Relaxed structures from a DFT study of Mo substituting for Co at the coincidence interface of Si-terminated CoSi2(111) with two sheets of graphene

They can include metastable forms and reference structures, such as a clean host or a free molecule. Learned potentials proposed many of the starting structures, and made any amorphous part.

A periodic cell (C84Co36Si72), relaxed in r2SCAN+rVV10 with the first 69 atoms held:
192
Lattice="5.6295 9.7506 0 -11.259 0 0 0 0 20.6422" pbc="T T T"
C -9.938 0.454 15.361
C -2.432 0.453 15.366
C -4.844 0.918 15.366
C -1.091 0.918 15.361
C -7.257 1.382 15.364
C -3.504 1.382 15.369
C -9.669 1.847 15.358
C -5.916 1.847 15.364
C -8.33 2.31 15.364
C -0.823 2.311 15.358
C -3.235 2.775 15.366
C 0.517 2.775 15.361
C -5.648 3.239 15.358
C -1.894 3.239 15.364
C -8.061 3.704 15.366
C -4.308 3.704 15.361
C -6.72 4.168 15.361
C 0.786 4.169 15.366
C -1.627 4.632 15.364
C 2.126 4.632 15.369
C -4.04 5.097 15.358
C -0.287 5.098 15.364
C -6.452 5.561 15.358
C -2.7 5.56 15.364
C -5.112 6.025 15.361
C 2.394 6.025 15.366
C -0.019 6.489 15.358
C 3.735 6.489 15.364
C -2.432 6.954 15.366
C 1.321 6.954 15.361
C -4.844 7.419 15.366
C -1.091 7.419 15.361
C -3.504 7.883 15.369
C 4.002 7.883 15.364
C -5.916 8.348 15.364
C 1.59 8.347 15.358
C -0.823 8.812 15.358
C 2.929 8.811 15.364
C -3.236 9.276 15.366
C 0.517 9.275 15.361
C -1.895 9.74 15.364
C 5.611 9.74 15.358
Si -9.134 0.296 18.769
Si -5.378 0.299 18.769
Si -1.629 0.3 18.769
Si -3.504 3.547 18.769
Si 0.252 3.55 18.769
Si -7.258 3.551 18.769
Si -5.378 6.8 18.769
Si -1.629 6.801 18.769
Si 2.125 6.797 18.769
Co -9.133 2.464 19.424
Co -5.382 2.466 19.424
Co -1.626 2.467 19.424
Co -7.255 5.717 19.424
Co -3.503 5.714 19.424
Co 0.248 5.716 19.424
Co -5.382 8.966 19.424
Co -1.626 8.968 19.424
Co 2.126 8.964 19.424
Si -7.257 1.382 20.189
Si -3.504 1.382 20.186
Si 0.249 1.382 20.189
Si -5.38 4.632 20.189
Si -1.627 4.632 20.189
Si 2.126 4.632 20.186
Si -3.504 7.883 20.186
Si 0.249 7.883 20.189
Si 4.002 7.883 20.189
Si -9.138 2.464 1.065
Si -5.386 2.466 1.071
Si -1.621 2.467 1.068
Si -7.259 5.718 1.064
Si -3.505 5.713 1.066
Si 0.249 5.715 1.063
Si -5.387 8.968 1.065
Si -1.629 8.965 1.066
Si 2.126 8.956 1.069
Co -3.498 1.377 1.84
Co 2.126 4.632 1.847
Co -3.507 7.882 1.817
Co -7.269 1.378 1.856
Co 0.252 1.38 1.854
Co -5.384 4.641 1.855
Co -1.625 4.638 1.851
Co 0.242 7.877 1.851
Co 4.005 7.879 1.853
Si -9.138 0.301 2.607
Si -5.381 0.298 2.571
Si -1.628 0.297 2.603
Si -7.258 3.548 2.58
Si -3.504 3.547 2.571
Si 0.252 3.55 2.581
Si -5.388 6.797 2.607
Si -1.627 6.796 2.599
Si 2.124 6.795 2.58
Si -3.514 7.876 4.036
Si -3.484 1.358 4.136
Si 0.253 1.381 4.139
Si -1.627 4.633 4.146
Si 2.116 4.624 4.141
Si 0.237 7.862 4.147
Si 3.995 7.859 4.139
Si -7.278 1.373 4.153
Si -5.394 4.636 4.152
Co -9.154 0.236 4.949
Co -5.362 0.301 4.863
Co -1.626 0.284 4.922
Co -7.271 3.544 4.883
Co -3.508 3.512 4.863
Co 0.245 3.544 4.889
Co -5.347 6.828 4.949
Co -1.691 6.822 4.938
Co 2.115 6.785 4.888
Si -5.388 2.457 5.643
Si -3.514 5.607 5.628
Si -5.448 8.991 5.623
Si -1.55 9.008 5.627
Si -9.137 2.455 5.656
Si -1.638 2.462 5.657
Si -7.261 5.704 5.656
Si 0.235 5.71 5.656
Si 2.11 8.956 5.656
Co -3.56 7.901 6.433
Si -9.16 0.338 7.241
Si -5.388 0.28 7.182
Si -1.579 0.255 7.226
Si -7.28 3.548 7.184
Si -3.502 3.542 7.181
Si 0.247 3.543 7.187
Si -1.553 6.741 7.236
Si -5.441 6.784 7.243
Si 2.117 6.782 7.186
Co -5.387 2.454 7.929
Co -3.528 5.763 7.904
Co -1.693 8.942 7.905
Co 2.137 8.977 7.948
Co -9.141 2.432 7.968
Co -1.644 2.425 7.95
Co -7.246 5.715 7.966
Co 0.273 5.687 7.952
Si -7.219 1.377 8.575
Si -3.542 1.389 8.559
Si 0.225 1.448 8.603
Si -5.37 4.581 8.568
Si -1.645 4.605 8.587
Si 2.145 4.606 8.616
Si 3.921 7.849 8.606
Si 0.251 7.889 8.582
Si -3.308 7.755 8.863
C -6.266 0.429 12.007
C -2.513 0.43 12.001
C -8.68 0.895 12.014
C -4.926 0.894 12.001
C -7.339 1.359 12.004
C 0.167 1.359 12.015
C -9.751 1.823 12.017
C -2.245 1.823 12.002
C -4.659 2.287 12.002
C -0.905 2.287 12.011
C -7.07 2.752 12.005
C -3.318 2.751 12
C -5.731 3.215 12.008
C 1.776 3.215 12.011
C -8.143 3.68 12.008
C -0.637 3.679 12.007
C -3.05 4.144 12.005
C 0.703 4.144 12.009
C -5.463 4.608 12.014
C -1.709 4.608 12.004
C -7.875 5.073 12.01
C -4.122 5.073 12.017
C -6.535 5.537 12.016
C 0.971 5.537 12.01
C -1.44 6.002 12.016
C 2.311 6.001 12.008
C -3.854 6.465 12.029
C -0.101 6.465 12.017
C -6.267 6.929 12.016
C -2.513 6.93 12.029
C -4.926 7.394 12.024
C 2.579 7.394 12.007
C 0.167 7.859 12.016
C 3.92 7.858 12.005
C -2.245 8.324 12.032
C 1.508 8.323 12.009
C -4.659 8.787 12.022
C -0.905 8.788 12.021
C -3.318 9.252 12.026
C 4.188 9.252 12.004
C 1.776 9.716 12.002
C 5.528 9.716 12.013

A periodic cell (C84Co35MoSi72), relaxed in r2SCAN+rVV10 with the first 69 atoms held:
192
Lattice="5.6295 9.7506 0 -11.259 0 0 0 0 20.6422" pbc="T T T"
C -9.938 0.454 15.361
C -2.432 0.453 15.366
C -4.844 0.918 15.366
C -1.091 0.918 15.361
C -7.257 1.382 15.364
C -3.504 1.382 15.369
C -9.669 1.847 15.358
C -5.916 1.847 15.364
C -8.33 2.31 15.364
C -0.823 2.311 15.358
C -3.235 2.775 15.366
C 0.517 2.775 15.361
C -5.648 3.239 15.358
C -1.894 3.239 15.364
C -8.061 3.704 15.366
C -4.308 3.704 15.361
C -6.72 4.168 15.361
C 0.786 4.169 15.366
C -1.627 4.632 15.364
C 2.126 4.632 15.369
C -4.04 5.097 15.358
C -0.287 5.098 15.364
C -6.452 5.561 15.358
C -2.7 5.56 15.364
C -5.112 6.025 15.361
C 2.394 6.025 15.366
C -0.019 6.489 15.358
C 3.735 6.489 15.364
C -2.432 6.954 15.366
C 1.321 6.954 15.361
C -4.844 7.419 15.366
C -1.091 7.419 15.361
C -3.504 7.883 15.369
C 4.002 7.883 15.364
C -5.916 8.348 15.364
C 1.59 8.347 15.358
C -0.823 8.812 15.358
C 2.929 8.811 15.364
C -3.236 9.276 15.366
C 0.517 9.275 15.361
C -1.895 9.74 15.364
C 5.611 9.74 15.358
Si -9.134 0.296 18.769
Si -5.378 0.299 18.769
Si -1.629 0.3 18.769
Si -3.504 3.547 18.769
Si 0.252 3.55 18.769
Si -7.258 3.551 18.769
Si -5.378 6.8 18.769
Si -1.629 6.801 18.769
Si 2.125 6.797 18.769
Co -9.133 2.464 19.424
Co -5.382 2.466 19.424
Co -1.626 2.467 19.424
Co -7.255 5.717 19.424
Co -3.503 5.714 19.424
Co 0.248 5.716 19.424
Co -5.382 8.966 19.424
Co -1.626 8.968 19.424
Co 2.126 8.964 19.424
Si -7.257 1.382 20.189
Si -3.504 1.382 20.186
Si 0.249 1.382 20.189
Si -5.38 4.632 20.189
Si -1.627 4.632 20.189
Si 2.126 4.632 20.186
Si -3.504 7.883 20.186
Si 0.249 7.883 20.189
Si 4.002 7.883 20.189
Si -9.13 2.463 1.068
Si -5.401 2.465 1.071
Si -1.629 2.466 1.064
Si -7.259 5.705 1.066
Si -3.509 5.718 1.069
Si 0.247 5.713 1.067
Si -5.376 8.963 1.064
Si -1.634 8.97 1.069
Si 2.117 8.962 1.063
Co -3.52 1.384 1.828
Co 0.256 1.381 1.835
Co -5.385 4.63 1.848
Co -1.629 4.63 1.845
Co 2.123 4.628 1.843
Co -3.506 7.887 1.848
Co 0.245 7.882 1.842
Co 3.999 7.872 1.823
Co -7.272 1.377 1.866
Si -1.632 0.295 2.507
Si -9.145 0.295 2.63
Si -5.391 0.297 2.583
Si -7.261 3.546 2.598
Si -3.509 3.547 2.583
Si 0.249 3.544 2.581
Si -5.385 6.797 2.581
Si -1.632 6.797 2.571
Si 2.123 6.795 2.576
Si -3.558 1.389 4.117
Si 0.234 1.371 4.132
Si -5.379 4.626 4.148
Si -1.633 4.62 4.136
Si 2.122 4.62 4.141
Si -3.511 7.881 4.147
Si 0.238 7.87 4.135
Si 4.004 7.869 4.116
Si -7.304 1.371 4.175
Co -1.677 0.305 4.771
Co -5.413 0.286 4.892
Co -3.509 3.534 4.893
Co 0.249 3.531 4.884
Co -7.26 3.559 4.908
Co -5.379 6.803 4.885
Co -1.633 6.792 4.872
Co 2.13 6.79 4.877
Co -9.202 0.274 4.969
Si -1.624 2.466 5.633
Si -3.495 5.705 5.643
Si 0.236 5.699 5.628
Si 2.084 8.948 5.615
Si -9.134 2.461 5.676
Si -5.391 2.453 5.668
Si -7.252 5.726 5.676
Si -5.469 8.952 5.737
Si -1.657 8.952 5.662
Si -1.775 0.35 6.947
Si -5.294 6.743 7.147
Si 2.107 6.77 7.132
Si -5.377 0.261 7.2
Si -3.458 3.503 7.19
Si 0.262 3.51 7.184
Si -7.227 3.595 7.21
Si -1.623 6.778 7.164
Si -9.236 0.255 7.271
Co -3.447 5.665 7.932
Co 0.245 5.682 7.906
Co -1.657 8.944 7.933
Co -1.573 2.321 7.986
Co -5.379 2.449 7.958
Co -9.073 2.484 7.958
Co -7.192 5.806 8.009
Co 2.199 8.952 7.965
Mo -5.902 8.879 8.323
Si -7.241 1.357 8.573
Si -3.554 1.392 8.598
Si -1.6 4.537 8.59
Si -5.334 4.589 8.597
Si 2.152 4.653 8.564
Si -3.535 7.863 8.636
Si 0.254 7.865 8.567
Si 0.419 1.487 8.778
Si 3.399 7.549 9.138
C -7.397 0.05 12.025
C -3.645 0.051 12.04
C -9.809 0.515 12.044
C -6.057 0.515 12.018
C -8.47 0.979 12.031
C -3.376 1.445 12.036
C 0.377 1.444 12.041
C -5.789 1.908 12.021
C -2.036 1.909 12.042
C -8.202 2.372 12.032
C -4.449 2.373 12.025
C -6.861 2.836 12.026
C 0.645 2.838 12.035
C -9.274 3.301 12.039
C -1.768 3.301 12.03
C -4.18 3.765 12.022
C -0.428 3.766 12.029
C -6.593 4.229 12.035
C -2.841 4.229 12.022
C -5.253 4.693 12.026
C 2.254 4.694 12.044
C -0.16 5.159 12.026
C -2.573 5.622 12.023
C 1.18 5.622 12.036
C -4.983 6.087 12.038
C -1.233 6.087 12.02
C -3.644 6.551 12.034
C 1.447 7.014 12.036
C -0.965 7.479 12.021
C 2.789 7.479 12.05
C -3.376 7.944 12.04
C 0.376 7.943 12.02
C -5.788 8.409 12.049
C -2.036 8.408 12.03
C -4.448 8.873 12.048
C 0.645 9.337 12.022
C -0.965 0.981 12.05
C -7.664 5.157 12.055
C -7.394 6.548 12.066
C -6.055 7.014 12.055
C 3.057 8.876 12.059
C 4.397 9.339 12.055

A periodic cell (C84Co36Si72), relaxed in r2SCAN+rVV10 with the first 69 atoms held:
192
Lattice="5.6295 9.7506 0 -11.259 0 0 0 0 20.6422" pbc="T T T"
C -9.938 0.454 15.361
C -2.432 0.453 15.366
C -4.844 0.918 15.366
C -1.091 0.918 15.361
C -7.257 1.382 15.364
C -3.504 1.382 15.369
C -9.669 1.847 15.358
C -5.916 1.847 15.364
C -8.33 2.31 15.364
C -0.823 2.311 15.358
C -3.235 2.775 15.366
C 0.517 2.775 15.361
C -5.648 3.239 15.358
C -1.894 3.239 15.364
C -8.061 3.704 15.366
C -4.308 3.704 15.361
C -6.72 4.168 15.361
C 0.786 4.169 15.366
C -1.627 4.632 15.364
C 2.126 4.632 15.369
C -4.04 5.097 15.358
C -0.287 5.098 15.364
C -6.452 5.561 15.358
C -2.7 5.56 15.364
C -5.112 6.025 15.361
C 2.394 6.025 15.366
C -0.019 6.489 15.358
C 3.735 6.489 15.364
C -2.432 6.954 15.366
C 1.321 6.954 15.361
C -4.844 7.419 15.366
C -1.091 7.419 15.361
C -3.504 7.883 15.369
C 4.002 7.883 15.364
C -5.916 8.348 15.364
C 1.59 8.347 15.358
C -0.823 8.812 15.358
C 2.929 8.811 15.364
C -3.236 9.276 15.366
C 0.517 9.275 15.361
C -1.895 9.74 15.364
C 5.611 9.74 15.358
Si -9.134 0.296 18.769
Si -5.378 0.299 18.769
Si -1.629 0.3 18.769
Si -3.504 3.547 18.769
Si 0.252 3.55 18.769
Si -7.258 3.551 18.769
Si -5.378 6.8 18.769
Si -1.629 6.801 18.769
Si 2.125 6.797 18.769
Co -9.133 2.464 19.424
Co -5.382 2.466 19.424
Co -1.626 2.467 19.424
Co -7.255 5.717 19.424
Co -3.503 5.714 19.424
Co 0.248 5.716 19.424
Co -5.382 8.966 19.424
Co -1.626 8.968 19.424
Co 2.126 8.964 19.424
Si -7.257 1.382 20.189
Si -3.504 1.382 20.186
Si 0.249 1.382 20.189
Si -5.38 4.632 20.189
Si -1.627 4.632 20.189
Si 2.126 4.632 20.186
Si -3.504 7.883 20.186
Si 0.249 7.883 20.189
Si 4.002 7.883 20.189
Si -9.134 2.463 1.068
Si -5.381 2.464 1.068
Si -1.628 2.464 1.068
Si -7.257 5.714 1.068
Si -3.504 5.713 1.068
Si 0.248 5.714 1.068
Si -5.381 8.964 1.068
Si -1.628 8.964 1.068
Si 2.125 8.964 1.068
Co -7.257 1.381 1.845
Co -3.504 1.381 1.843
Co 0.249 1.381 1.845
Co -5.38 4.631 1.845
Co -1.627 4.631 1.845
Co 2.126 4.631 1.843
Co -3.504 7.881 1.843
Co 0.249 7.881 1.845
Co 4.002 7.881 1.845
Si -9.133 0.297 2.577
Si -5.38 0.297 2.577
Si -1.628 0.297 2.577
Si -7.257 3.548 2.577
Si -3.504 3.547 2.577
Si 0.25 3.547 2.577
Si -5.38 6.798 2.577
Si -1.628 6.798 2.577
Si 2.126 6.797 2.577
Si -7.268 1.368 4.146
Si -3.515 1.368 4.145
Si 0.238 1.368 4.146
Si -5.392 4.619 4.146
Si -1.639 4.619 4.146
Si 2.114 4.619 4.145
Si -3.515 7.869 4.145
Si 0.238 7.869 4.146
Si 3.991 7.869 4.146
Co -9.145 0.285 4.879
Co -5.392 0.285 4.879
Co -1.639 0.285 4.879
Co -7.268 3.535 4.879
Co -3.515 3.535 4.879
Co 0.238 3.535 4.879
Co -5.392 6.785 4.879
Co -1.639 6.785 4.879
Co 2.114 6.785 4.879
Si -9.144 2.452 5.652
Si -5.391 2.452 5.653
Si -1.638 2.452 5.652
Si -7.268 5.702 5.652
Si -3.514 5.702 5.652
Si 0.238 5.702 5.653
Si -5.391 8.952 5.652
Si -1.638 8.953 5.652
Si 2.115 8.953 5.652
Si -9.145 0.284 7.181
Si -5.392 0.283 7.181
Si -1.638 0.284 7.181
Si -7.268 3.534 7.181
Si -3.515 3.534 7.181
Si 0.238 3.533 7.181
Si -5.392 6.784 7.181
Si -1.638 6.784 7.181
Si 2.114 6.784 7.181
Co -9.145 2.45 7.936
Co -5.392 2.449 7.936
Co -1.639 2.449 7.936
Co -7.269 5.7 7.936
Co -3.516 5.7 7.936
Co 0.238 5.7 7.936
Co -5.392 8.95 7.936
Co -1.639 8.95 7.936
Co 2.114 8.95 7.936
Si -7.269 1.366 8.584
Si -3.516 1.366 8.585
Si 0.237 1.366 8.592
Si -5.393 4.616 8.592
Si -1.64 4.616 8.584
Si 2.114 4.616 8.585
Si -3.516 7.867 8.585
Si 0.237 7.867 8.592
Si 3.99 7.867 8.583
C -7.526 0.001 12.002
C -3.774 0.001 12.004
C -9.939 0.465 11.998
C -6.186 0.466 11.999
C -8.599 0.93 12
C -1.093 0.93 11.999
C -3.505 1.395 12.006
C 0.248 1.395 11.994
C -5.918 1.86 12.002
C -2.165 1.859 12.004
C -8.331 2.323 12.002
C -4.578 2.324 12.004
C -6.991 2.788 12
C 0.516 2.788 11.998
C -1.896 3.252 12.002
C 1.856 3.251 12.004
C -4.309 3.716 11.998
C -0.556 3.716 11.999
C -6.723 4.181 11.999
C -2.969 4.18 12
C -5.382 4.645 11.994
C 2.124 4.645 12.006
C -7.794 5.109 12.004
C -0.288 5.11 12.002
C -2.702 5.573 12.002
C 1.051 5.574 12.004
C -5.113 6.038 11.998
C -1.361 6.038 12
C -3.774 6.502 12.004
C 3.733 6.502 12.002
C -6.186 6.967 11.999
C 1.32 6.966 11.998
C -1.093 7.431 11.999
C 2.66 7.43 12
C -3.505 7.895 12.006
C 0.248 7.895 11.994
C -5.918 8.36 12.001
C -2.165 8.359 12.004
C -4.578 8.824 12.004
C 2.928 8.824 12.001
C 0.516 9.289 11.998
C 4.268 9.288 12

A periodic cell (C84Co35MoSi72), relaxed in r2SCAN+rVV10 with the first 69 atoms held:
192
Lattice="5.6295 9.7506 0 -11.259 0 0 0 0 20.6422" pbc="T T T"
C -9.938 0.454 15.361
C -2.432 0.453 15.366
C -4.844 0.918 15.366
C -1.091 0.918 15.361
C -7.257 1.382 15.364
C -3.504 1.382 15.369
C -9.669 1.847 15.358
C -5.916 1.847 15.364
C -8.33 2.31 15.364
C -0.823 2.311 15.358
C -3.235 2.775 15.366
C 0.517 2.775 15.361
C -5.648 3.239 15.358
C -1.894 3.239 15.364
C -8.061 3.704 15.366
C -4.308 3.704 15.361
C -6.72 4.168 15.361
C 0.786 4.169 15.366
C -1.627 4.632 15.364
C 2.126 4.632 15.369
C -4.04 5.097 15.358
C -0.287 5.098 15.364
C -6.452 5.561 15.358
C -2.7 5.56 15.364
C -5.112 6.025 15.361
C 2.394 6.025 15.366
C -0.019 6.489 15.358
C 3.735 6.489 15.364
C -2.432 6.954 15.366
C 1.321 6.954 15.361
C -4.844 7.419 15.366
C -1.091 7.419 15.361
C -3.504 7.883 15.369
C 4.002 7.883 15.364
C -5.916 8.348 15.364
C 1.59 8.347 15.358
C -0.823 8.812 15.358
C 2.929 8.811 15.364
C -3.236 9.276 15.366
C 0.517 9.275 15.361
C -1.895 9.74 15.364
C 5.611 9.74 15.358
Si -9.134 0.296 18.769
Si -5.378 0.299 18.769
Si -1.629 0.3 18.769
Si -3.504 3.547 18.769
Si 0.252 3.55 18.769
Si -7.258 3.551 18.769
Si -5.378 6.8 18.769
Si -1.629 6.801 18.769
Si 2.125 6.797 18.769
Co -9.133 2.464 19.424
Co -5.382 2.466 19.424
Co -1.626 2.467 19.424
Co -7.255 5.717 19.424
Co -3.503 5.714 19.424
Co 0.248 5.716 19.424
Co -5.382 8.966 19.424
Co -1.626 8.968 19.424
Co 2.126 8.964 19.424
Si -7.257 1.382 20.189
Si -3.504 1.382 20.186
Si 0.249 1.382 20.189
Si -5.38 4.632 20.189
Si -1.627 4.632 20.189
Si 2.126 4.632 20.186
Si -3.504 7.883 20.186
Si 0.249 7.883 20.189
Si 4.002 7.883 20.189
Si -9.125 2.467 1.068
Si -5.396 2.469 1.071
Si -1.624 2.47 1.064
Si -7.254 5.709 1.066
Si -3.504 5.722 1.068
Si 0.252 5.717 1.067
Si -5.371 8.967 1.063
Si -1.629 8.974 1.069
Si 2.121 8.965 1.063
Co -3.515 1.388 1.827
Co 0.261 1.385 1.835
Co -5.38 4.634 1.848
Co -1.623 4.634 1.844
Co 2.129 4.633 1.843
Co -3.5 7.891 1.847
Co 0.25 7.886 1.842
Co 4.005 7.876 1.823
Co -7.266 1.381 1.866
Si -1.627 0.3 2.506
Si -9.139 0.3 2.628
Si -5.385 0.302 2.583
Si 0.255 3.548 2.58
Si -7.255 3.55 2.597
Si -3.503 3.552 2.582
Si -5.378 6.802 2.58
Si -1.626 6.802 2.571
Si 2.129 6.799 2.577
Si -3.547 1.4 4.115
Si 0.247 1.38 4.131
Si -5.366 4.636 4.148
Si -1.62 4.63 4.136
Si 2.135 4.63 4.141
Si -3.498 7.89 4.147
Si 0.251 7.88 4.136
Si 4.016 7.879 4.115
Si -7.29 1.381 4.174
Co -1.665 0.315 4.769
Co -5.399 0.296 4.893
Co -3.496 3.545 4.892
Co 0.262 3.542 4.883
Co -7.246 3.569 4.907
Co -5.366 6.814 4.884
Co -1.619 6.802 4.872
Co 2.144 6.8 4.879
Co -9.187 0.285 4.966
Si -1.61 2.478 5.631
Si -3.482 5.716 5.642
Si 0.25 5.71 5.63
Si 2.098 8.958 5.617
Si -9.12 2.472 5.672
Si -5.376 2.463 5.668
Si -7.237 5.737 5.676
Si -5.453 8.964 5.732
Si -1.643 8.962 5.66
Si -1.761 0.365 6.943
Si -5.276 6.758 7.145
Si 2.127 6.784 7.136
Si -5.356 0.275 7.201
Si -3.439 3.517 7.189
Si 0.281 3.525 7.182
Si -7.206 3.609 7.208
Si -1.606 6.79 7.165
Si -9.213 0.27 7.268
Co -3.43 5.679 7.931
Co 0.264 5.696 7.909
Co -1.636 8.958 7.931
Co -1.553 2.335 7.983
Co -9.052 2.5 7.953
Co -5.359 2.463 7.959
Co -7.171 5.819 8.009
Co 2.221 8.965 7.97
Mo -5.875 8.906 8.313
Si -7.223 1.371 8.579
Si -3.533 1.407 8.599
Si -5.315 4.603 8.593
Si -1.582 4.551 8.595
Si 2.172 4.667 8.562
Si -3.515 7.88 8.633
Si 0.274 7.88 8.561
Si 0.442 1.507 8.771
Si 3.437 7.568 9.139
C -6.333 0.351 12.02
C -2.581 0.352 12.048
C -8.747 0.816 12.024
C -4.994 0.816 12.025
C -7.406 1.28 12.014
C 0.1 1.281 12.048
C -9.818 1.745 12.036
C -2.312 1.745 12.035
C -4.726 2.209 12.022
C -0.973 2.209 12.04
C -7.137 2.674 12.022
C -3.385 2.673 12.022
C -5.798 3.137 12.027
C 1.709 3.138 12.034
C -8.21 3.601 12.033
C -0.704 3.601 12.028
C -3.117 4.066 12.019
C 0.636 4.065 12.033
C -5.529 4.53 12.038
C -1.776 4.53 12.018
C -7.942 4.994 12.049
C -4.188 4.995 12.031
C 0.903 5.458 12.039
C -1.508 5.924 12.022
C -3.92 6.387 12.036
C -0.169 6.387 12.035
C -2.58 6.852 12.026
C 0.099 7.781 12.039
C -2.312 8.245 12.028
C -4.725 8.709 12.046
C -0.973 8.71 12.03
C -3.385 9.174 12.03
C 1.708 9.638 12.042
C -6.601 5.459 12.056
C 2.243 5.921 12.053
C -6.331 6.85 12.071
C -4.992 7.315 12.054
C 2.51 7.315 12.06
C 3.855 7.78 12.07
C 1.438 8.246 12.053
C 4.122 9.175 12.065
C 5.462 9.638 12.057

A slab (C84Co35MoSi72), relaxed in r2SCAN+rVV10 with the first 69 atoms held:
192
Lattice="5.6295 9.7506 0 -11.259 0 0 0 0 30.24" pbc="T T F"
C -9.938 0.454 9.83
C -2.432 0.453 9.834
C -4.844 0.918 9.834
C -1.091 0.918 9.83
C -7.257 1.382 9.833
C -3.504 1.382 9.837
C -9.669 1.847 9.827
C -5.916 1.847 9.832
C -8.33 2.31 9.832
C -0.823 2.311 9.827
C -3.235 2.775 9.834
C 0.517 2.775 9.83
C -5.648 3.239 9.827
C -1.894 3.239 9.832
C -8.061 3.704 9.834
C -4.308 3.704 9.83
C -6.72 4.168 9.83
C 0.786 4.169 9.834
C -1.627 4.632 9.833
C 2.126 4.632 9.837
C -4.04 5.097 9.827
C -0.287 5.098 9.832
C -6.452 5.561 9.827
C -2.7 5.56 9.832
C -5.112 6.025 9.83
C 2.394 6.025 9.834
C -0.019 6.489 9.827
C 3.735 6.489 9.832
C -2.432 6.954 9.834
C 1.321 6.954 9.83
C -4.844 7.419 9.834
C -1.091 7.419 9.83
C -3.504 7.883 9.837
C 4.002 7.883 9.833
C -5.916 8.348 9.832
C 1.59 8.347 9.827
C -0.823 8.812 9.827
C 2.929 8.811 9.832
C -3.236 9.276 9.834
C 0.517 9.275 9.83
C -1.895 9.74 9.832
C 5.611 9.74 9.827
Si -9.134 0.296 13.237
Si -5.378 0.299 13.237
Si -1.629 0.3 13.237
Si -3.504 3.547 13.237
Si 0.252 3.55 13.237
Si -7.258 3.551 13.237
Si -5.378 6.8 13.237
Si -1.629 6.801 13.237
Si 2.125 6.797 13.237
Co -9.133 2.464 13.892
Co -5.382 2.466 13.892
Co -1.626 2.467 13.892
Co -7.255 5.717 13.892
Co -3.503 5.714 13.892
Co 0.248 5.716 13.892
Co -5.382 8.966 13.892
Co -1.626 8.968 13.892
Co 2.126 8.964 13.892
Si -7.257 1.382 14.658
Si -3.504 1.382 14.655
Si 0.249 1.382 14.657
Si -5.38 4.632 14.657
Si -1.627 4.632 14.658
Si 2.126 4.632 14.655
Si -3.504 7.883 14.655
Si 0.249 7.883 14.657
Si 4.002 7.883 14.658
C -6.342 0.375 6.453
C -2.589 0.375 6.454
C -8.754 0.839 6.453
C -5.001 0.839 6.453
C -7.414 1.303 6.454
C 0.092 1.303 6.453
C -9.827 1.768 6.453
C -2.321 1.768 6.453
C -4.733 2.232 6.453
C -0.98 2.232 6.453
C -7.146 2.696 6.453
C -3.393 2.696 6.454
C -5.806 3.161 6.453
C 1.7 3.161 6.453
C -8.218 3.625 6.454
C -0.712 3.625 6.453
C -3.125 4.089 6.453
C 0.628 4.089 6.453
C -5.537 4.554 6.453
C -1.785 4.553 6.454
C -7.95 5.018 6.453
C -4.197 5.018 6.453
C -6.61 5.482 6.453
C 0.896 5.482 6.453
C -1.516 5.947 6.453
C 2.236 5.946 6.454
C -3.929 6.411 6.453
C -0.176 6.411 6.453
C -6.342 6.875 6.453
C -2.589 6.875 6.454
C -5.001 7.339 6.453
C 2.505 7.339 6.453
C 0.092 7.804 6.453
C 3.845 7.804 6.454
C -2.321 8.268 6.453
C 1.432 8.268 6.453
C -4.733 8.732 6.453
C -0.98 8.732 6.453
C -3.393 9.197 6.454
C 4.113 9.197 6.453
C 1.701 9.661 6.453
C 5.453 9.661 6.453
Si -9.128 2.464 16.178
Si -5.395 2.473 16.181
Si -1.626 2.468 16.176
Si -7.253 5.711 16.177
Si -3.506 5.722 16.18
Si 0.248 5.715 16.177
Si -5.373 8.961 16.177
Si -1.635 8.964 16.182
Si 2.122 8.961 16.175
Co -3.517 1.388 16.939
Co 0.261 1.383 16.943
Co 2.125 4.633 16.949
Co 4.007 7.872 16.944
Co -7.267 1.373 16.969
Co -5.378 4.644 16.967
Co -1.626 4.631 16.958
Co -3.509 7.884 16.972
Co 0.249 7.88 16.956
Si -1.626 0.299 17.613
Si -9.142 0.295 17.742
Si -5.386 0.296 17.697
Si -7.256 3.547 17.675
Si 0.253 3.545 17.691
Si -3.506 3.551 17.698
Si -5.383 6.804 17.742
Si -1.63 6.8 17.684
Si 2.129 6.795 17.69
Si -3.557 1.399 19.225
Si 0.242 1.369 19.24
Si 2.143 4.607 19.246
Si 4 7.873 19.241
Si -7.285 1.339 19.274
Si -1.623 4.627 19.253
Si -5.37 4.657 19.272
Si -3.523 7.88 19.279
Si 0.244 7.86 19.251
Co -1.679 0.314 19.875
Co -5.397 0.27 20.01
Co -7.232 3.52 19.963
Co 0.266 3.534 19.996
Co -3.499 3.556 20.01
Co -1.638 6.792 19.983
Co 2.136 6.772 19.994
Co -9.188 0.278 20.08
Co -5.401 6.835 20.08
Si -1.617 2.488 20.729
Si 0.235 5.711 20.75
Si 2.099 8.926 20.728
Si -5.354 2.438 20.766
Si -9.113 2.461 20.783
Si -7.254 5.68 20.782
Si -3.512 5.726 20.785
Si -1.652 8.948 20.785
Si -5.457 8.996 20.897
Si -1.802 0.383 22.036
Si -7.157 3.475 22.231
Si -5.335 0.229 22.317
Si -3.433 3.52 22.316
Si 0.295 3.548 22.28
Si 2.136 6.737 22.278
Si -1.631 6.785 22.272
Si -9.19 0.294 22.396
Si -5.417 6.826 22.397
Co 0.229 5.711 23.029
Co -1.514 2.338 23.08
Co -5.314 2.411 23.065
Co -9.012 2.52 23.073
Co -7.258 5.56 23.071
Co -3.484 5.719 23.059
Co -1.635 8.924 23.059
Co 2.277 8.907 23.081
Mo -5.814 9.201 23.48
Si -7.199 1.339 23.704
Si -3.483 1.354 23.708
Si -5.327 4.582 23.7
Si -1.611 4.564 23.688
Si 2.072 4.649 23.707
Si 0.303 7.879 23.687
Si -3.607 7.927 23.787
Si 0.478 1.723 24.017
Si 3.809 7.489 24.017
